Computed values

Calculations on negative charge carriers (e⁻) in orthorhombic Li$_2$O$_2$ (Pnma, orthorhombic) with r2SCAN + spin-orbit coupling yield a thermopower at 600 K for a doping level of 1e+18 cm⁻³ of -806 uV/K, a thermopower at 600 K for a doping level of 1e+19 cm⁻³ of -608 uV/K, a thermopower at 600 K for a doping level of 1e+20 cm⁻³ of -410 uV/K and a thermopower at 600 K for a doping level of 1e+21 cm⁻³ of -214 uV/K. With DFT (r2SCAN), we obtain for Ba3Te4O11 (P-1) a c$_V$(298 K) of 0.334 kJ/(kg K).